Simulation summary

When LaZn5Ga7 (Imm2) is calculated with r2SCAN, the ΔE_f is -0.14 eV/atom.
We ran r2SCAN on rhombohedral Mg4PdZn2 (R-3m) and found that its ΔE_f is -0.25 eV/atom.
When Yb5Co4Si14 (P21/c) is calculated with r2SCAN, the ΔE_f is -0.53 eV/atom.
When orthorhombic ordered TaW0.5Mo1.5 (Cmmm) is calculated with r2SCAN, the ΔE_f is -0.17 eV/atom.